Calculated properties

- (010)-oriented Mg6S5Se surface in C2/m, 11.1 Å thick film: r2SCAN meta-GGA IP 5.27 eV
- (110)-oriented Ba2AuP surface in Fm-3m, 13.8 Å thick film: r2SCAN+D3(BJ)-ATM+SOC IP 2.99 eV
- (11-20)-oriented In4AlP4Sb surface in Cm, 6.3 Å thick film: HSE06 hybrid DFT IP 5.43 eV
- (100)-oriented PbHg4Se5 surface in Imm2, 4.4 Å thick film: DFT (PBEsol) IP 5.61 eV
- (11-20)-oriented MgZn3Te4 surface in P3m1, 8.7 Å thick film: r2SCAN meta-GGA IP 5.74 eV
- (10-10)-oriented Rb2LiRhBr6 surface in P-3m1, 18.9 Å thick film: r2SCAN+rVV10 IP 5.53 eV
- In5N2P3 in Cm, (010) surface, 3.9 Å film: optB88-vdW IP 5.45 eV
- (100)-oriented HgZn2S3 surface in Imm2, 5.8 Å thick film: N12-SX IP 6.36 eV